{"compound": "rhodium aluminide (RhAl)", "space_group": "Pm3̄m", "system": "Al_Rh center", "method": "r²SCAN + dilute-defect thermodynamics", "remark": "not checked against measurements", "effective formation energy at 300 °C in the stoichiometric crystal [eV]": 3.04, "apparent activation energy of defect formation at 300 °C for a 0.2 at.% Al excess [eV]": 1.36, "apparent activation energy of defect formation at 300 °C for a 0.2 at.% Rh excess [eV]": 4.73}
{"compound": "gaseous B(NH2)⁺", "system": "doublet, cation of: amidoboron", "method": "ωB97X-D3(BJ)", "internuclear separation R(B–N) [Å]": 1.318}
{"compound": "baddeleyite (zirconia)", "system": "Fe_Zr center, charge 0, spin 2, about C1 symmetry, nucleus: Zr with 7 O at 2.04 to 2.27 Å, 3.15 Å from the atom with the most spin", "method": "r²SCAN on HSE06 geometries", "remark": "hardly checked against measurements for such a metal; the ground state is unsure; the isotropic part lacks core polarization; in a test radical the isotropic part was over 25% off the all-electron value", "⁹¹Zr anisotropic hyperfine coupling constant b (A∥ = a + 2b) [MHz]": -0.68}
{"compound": "P substituting for Ni at the coincidence interface of NiAl(110) with O-terminated α-quartz SiO2(0001)", "system": "one solute atom per 1.74 nm², matched at 15:8 surface cells, rotated by 30°, SiO2 strained by 2.9% and 0.8%", "method": "PBEsol", "remark": "the same calculation in r2SCAN missed its lab check; an idealized interface, with no sites tried inside the SiO2; the partner has distorted; the fracture surfaces are metastable; the conductor would break within itself first; the bare oxygen-rich face may have a lower form", "Rice-Wang ΔW_sep per solute, solute retained on the cleaved NiAl surface (< 0 embrittling) [eV]": -0.21}
{"compound": "coherent epitaxial film of Al₀.₂₅Ga₀.₇₅N on the (0001) surface of GaN", "system": "Al atom (bonded to 4 N at 1.90 to 1.91 Å; 3.4 Å from the defect's centre; 1.0 Å into the Al0.25Ga0.75N from the interface at the N face (000-1) of GaN) at interstitial H (charge +1; 0.2 Å into the GaN from the interface at the N face (000-1) of GaN) in a stack", "method": "PBEsol ΔSCF on HSE06 geometries", "remark": "atoms' shifts narrowly missed their lab check; one small model of the interface; the alloy is an ordered stand-in; the frozen core made Al's shifts 12% off in test molecules", "Al 2p core-level shift (CLS) from the mean binding energy inside the Al₀.₂₅Ga₀.₇₅N in the absence of the defect [eV]": 0.34, "initial-state contribution to the Al 2p core-level shift relative to the mean line position inside defect-free Al₀.₂₅Ga₀.₇₅N [eV]": 0.34, "core-hole screening term in the aluminum 2p photoemission shift from the mean line inside the Al₀.₂₅Ga₀.₇₅N before the defect is introduced [eV]": 0.00}
{"compound": "SrTiO₃ (perovskite, 4 f.u. cell, 1 La in place of Sr, 1 Al in place of Ti)", "system": "(110) film strained to lattice-match SrRuO₃, minimum-energy configuration among those sampled, P1 space group", "method": "PBEsol", "remark": "not checked against measurements; for one orientation of the dopants", "lowest zone-centre optical mode frequency (20-atom cell, LO–TO splitting neglected) [1/cm]": 53, "frequency of the highest zone-center optical mode (20 atoms per cell, no LO/TO splitting) [1/cm]": 796}
{"compound": "amorphous SiO₂ surface bearing 4.1 OH groups per nm²", "system": "reaction O-H* + WF6 → O-WF5* + HF, 1.45 nm² surface unit cell, gas-phase pressure of 10 Pa", "method": "transition-state theory on optB88-vdW//r²SCAN+rVV10", "remark": "r2SCAN+rVV10 missed its lab check on sticking probabilities; one patch of a glass that a learned potential made; the slab has a lower form", "base-10 logarithm of the per-site net rate in s⁻¹ at 150 °C, assuming no competing reactions": -2.4, "base-10 logarithm of the per-site net rate in s⁻¹ at 250 °C, assuming no competing reactions": -2.2, "base-10 logarithm of the per-site net rate in s⁻¹ at 350 °C, assuming no competing reactions": -2.0, "base-10 logarithm of the per-site net rate in s⁻¹ at 450 °C, assuming no competing reactions": -1.9}
{"compound": "wurtzite ZnO", "space_group": "P63mc", "system": "Ta on Zn's site, charge +3, no free-carrier scattering, 1e20 defects/cm³", "method": "r²SCAN + T-matrix and Boltzmann transport", "remark": "this method missed its lab check on dopants that give free carriers; the defect's scattering is probably a little low", "mean defect scattering rate of 1.5 THz phonons [ns⁻¹]": 69, "mean defect scattering rate of 2 THz phonons [ns⁻¹]": 46, "mean defect scattering rate of 3 THz phonons [ns⁻¹]": 120, "mean defect scattering rate of 4 THz phonons [ns⁻¹]": 110}
{"compound": "bare Mo(110) surface", "system": "reaction [C5H4N]* + Hf(NMe2)4 → NMe2* + [C5H4N]Hf(NMe2)3* (Hf(NMe2)4 = tetrakis(dimethylamido)hafnium) at a full inhibitor layer of pyridine (bound by pyridine → C5H4N* + ½ H2; 4.6 per nm²), 1.54 nm² surface unit cell, gas-phase pressure of 10 Pa", "method": "transition-state theory on optB88-vdW//r²SCAN+rVV10", "remark": "not checked against measurements; a structure isn't fully relaxed; from a constrained structure, not a true saddle; the final products' energy is unknown; with estimated vibrations", "base-10 logarithm of the per-site net rate in s⁻¹ at 150 °C, assuming no competing reactions": -43.2, "base-10 logarithm of the per-site net rate in s⁻¹ at 250 °C, assuming no competing reactions": -36.1, "base-10 logarithm of the per-site net rate in s⁻¹ at 350 °C, assuming no competing reactions": -31.3}
{"compound": "gas-phase reaction GaMe2I → GaMeI + Me", "method": "ωB97M(2)//PBE0-D3(BJ)", "remark": "not checked against measurements", "BDE_298 [kJ/mol]": 312.8}
{"compound": "a free-standing (001) film of 6 cation layers cut from polar orthorhombic (Pca21) Hf0.5Zr0.5O2", "system": "polar axis c, Hf and Zr in alternate planes, in-plane lattice relaxed, with areas as cut, bare, faces named by its polarization as cut", "method": "r²SCAN+rVV10", "remark": "not checked against measurements; the film left that phase as it relaxed, and what it became depends on the search", "lower principal in-plane strain from the bulk's lattice (positive if tensile) [%]": -7.46, "higher principal in-plane strain from the bulk's lattice (positive if tensile) [%]": 6.77, "energy gained by relaxing the in-plane lattice [meV per cation]": 168.2}
{"compound": "an isolated pair of neutral O and Mn atoms", "system": "lowest electronic state found, relative to the separate atoms", "method": "scalar-relativistic CCSD(T)", "remark": "not checked against measurements", "two-body interaction energy at 0.9 Å separation [eV]": 36.29, "two-body interaction energy at 1 Å separation [eV]": 20.47, "two-body interaction energy at 1.1 Å separation [eV]": 10.61, "two-body interaction energy at 1.2 Å separation [eV]": 4.551, "two-body interaction energy at 1.3 Å separation [eV]": 0.381, "two-body interaction energy at 1.4 Å separation [eV]": -1.910}